First-principles data

When Sr2PtBr2 (R-3m) is calculated with rev-vdW-DF2, the density ρ is 5.32 g/cc and the ΔE vs. competing phases is 140 meV atom⁻¹.

When CaZn(SCN)4 (P-1) is calculated with r²SCAN, the density ρ is 2.04 g/cc, the ΔE vs. competing phases is 275 meV atom⁻¹ and the cohesive energy is 4.86 eV/atom.

When cubic double perovskite strontium magnesium tungstate is calculated with r2SCAN+rVV10, the density ρ is 6.49 g/cc, the ΔE vs. competing phases is 6 meV atom⁻¹ and the cohesive energy is 6.19 eV/atom.

When Na2SrCdSb2 (Pmc21) is calculated with HSE, the calculated band gap E_g is 0.81 eV.

When NbSiAs (P4/nmm) is calculated with PBEsol, quasi-harmonic to first order, the mean linear thermal expansivity at room temperature calculated with the PBEsol functional is 7.2 ×10⁻⁶ K⁻¹, the average linear thermal expansion coefficient from 300 to 1000 K calculated with PBEsol is 8.0 ×10⁻⁶ K⁻¹ and the mode-averaged Grüneisen parameter at room temperature calculated with the PBEsol functional is 1.53.

When CsBaI3 (Pnma) (temperature: 300) is calculated with Boltzmann equation in PET-MAD, on a structure that the potential relaxed and DFT didn't, the coherence fraction κ_C/κ_L at room temperature (MLIP, BTE) is 29 %, the τ_4ph⁻¹/τ_tot⁻¹ for heat-carrying phonons at room temperature (machine-learned potential, Boltzmann equation) is 11 % and the MFP below which phonons contribute 50% of κ_lat at room temperature (ML potential, BTE) is 7.4 nm.

When ErNbO4 (I41/a) is calculated with r²SCAN (remark: 4f levels left out), the calculated band gap E_g is 4.30 eV.

When sodium metaborate (P63/m) is calculated with r²SCAN (remark: without LO-TO splitting), the highest Γ-point phonon frequency is 1546 cm^-1.